First-principles data

* Tc₂Gd₅O₁₂ (C2/m): DFT (r2SCAN) oxygen 2p occupation number per atom 4.9, normalized first moment of the occupied O 2p projected density of states about the VBM -3.39 eV
* KFrPo₄ (P4/mmm): r2SCAN+rVV10 potassium 3p occupation number per atom 6.0, occupied K 3p band center relative to the Fermi level -14.58 eV, polonium 6p occupation number per atom 4.4, occupied Po 6p band center relative to the Fermi level -2.31 eV
* Na₃TlTe₂O₆ (P3̄): DFT (r2SCAN) tellurium 5p occupation number per atom 2.1, normalized first moment of the occupied Te 5p projected density of states about the VBM -3.93 eV, oxygen 2p occupation number per atom 5.0, normalized first moment of the occupied O 2p projected density of states about the VBM -2.02 eV
* AuPd₃Yb₂Si₄ (P4̄m2): DFT (r2SCAN) ytterbium 5d occupation number per atom 1.9, occupied Yb 5d band center relative to the Fermi level -3.90 eV, ytterbium 4f occupation number per atom 13.7, occupied Yb 4f band center relative to the Fermi level -0.33 eV, palladium 4d occupation number per atom 9.3, occupied Pd 4d band center relative to the Fermi level -3.86 eV
* InNi₂O₄ (Fd3̄m): r2SCAN+U nickel 3d occupation number per atom 8.1, occupied Ni 3d band center relative to the Fermi level -3.05 eV, indium 5s occupation number per atom 0.6, occupied In 5s band center relative to the Fermi level -5.52 eV, indium 5p occupation number per atom 0.7, occupied In 5p band center relative to the Fermi level -4.08 eV
* BeRb₂SiSe₄ (Fddd): r2SCAN+rVV10 rubidium 4p occupation number per atom 6.0, normalized first moment of the occupied Rb 4p projected density of states about the VBM -10.82 eV, silicon 3p occupation number per atom 2.2, selenium 4p occupation number per atom 4.7, normalized first moment of the occupied Se 4p projected density of states about the VBM -2.04 eV
* Tl₂H₂F₅ (P1̄): DFT (r2SCAN) thallium 6s occupation number per atom 1.4, normalized first moment of the occupied Tl 6s projected density of states about the VBM -2.33 eV, thallium 6p occupation number per atom 0.6, normalized first moment of the occupied Tl 6p projected density of states about the VBM -2.90 eV, hydrogen 1s occupation number per atom 0.3, normalized first moment of the occupied H 1s projected density of states about the VBM -6.59 eV
* Pb₂NiP₂O₈ (P2₁/c): r2SCAN+U phosphorus 3p occupation number per atom 1.0, normalized first moment of the occupied P 3p projected density of states about the VBM -5.19 eV, oxygen 2p occupation number per atom 5.0, normalized first moment of the occupied O 2p projected density of states about the VBM -2.99 eV
* InPd₃La₂Ge₄ (P4̄m2): DFT (r2SCAN) germanium 4p occupation number per atom 2.8, occupied Ge 4p band center relative to the Fermi level -3.15 eV
* Zn₃CuIr (C2/m): DFT (r2SCAN) iridium 5d occupation number per atom 8.6, occupied Ir 5d band center relative to the Fermi level -2.80 eV, copper 3d occupation number per atom 9.8, occupied Cu 3d band center relative to the Fermi level -3.39 eV, zinc 3d occupation number per atom 10, occupied Zn 3d band center relative to the Fermi level -7.67 eV
* InPd₂La₅ (I4/mcm): DFT (r2SCAN) indium 5s occupation number per atom 1.2, occupied In 5s band center relative to the Fermi level -5.39 eV, indium 5p occupation number per atom 2.3, occupied In 5p band center relative to the Fermi level -1.19 eV
* Rh₃LuB (Pm3̄m): DFT (r2SCAN) boron 2p occupation number per atom 2.4, occupied B 2p band center relative to the Fermi level -4.48 eV
* Cu₂BaSe₂ (P3̄m1): DFT (r2SCAN) barium 5p occupation number per atom 6.0, normalized first moment of the occupied Ba 5p projected density of states about the VBM -13.53 eV, copper 3d occupation number per atom 9.8, normalized first moment of the occupied Cu 3d projected density of states about the VBM -2.01 eV, selenium 4p occupation number per atom 5.2, normalized first moment of the occupied Se 4p projected density of states about the VBM -3.63 eV
* Au₂Tm (I4/mmm): DFT (r2SCAN) thulium 5d occupation number per atom 2.3, occupied Tm 5d band center relative to the Fermi level -3.17 eV, gold 5d occupation number per atom 9.6, occupied Au 5d band center relative to the Fermi level -4.95 eV
* PrLa₂K₃O₆ (C2/m): DFT (r2SCAN) potassium 3p occupation number per atom 6.0, normalized first moment of the occupied K 3p projected density of states about the VBM -12.29 eV, lanthanum 5d occupation number per atom 1.2, normalized first moment of the occupied La 5d projected density of states about the VBM -1.34 eV, lanthanum 4f occupation number per atom 0.2, normalized first moment of the occupied La 4f projected density of states about the VBM -0.49 eV
* AuBa₂Te₂F₂ (P4̄m2): r2SCAN+rVV10 tellurium 5p occupation number per atom 4.8, occupied Te 5p band center relative to the Fermi level -1.97 eV, fluorine 2p occupation number per atom 5.7, occupied F 2p band center relative to the Fermi level -5.07 eV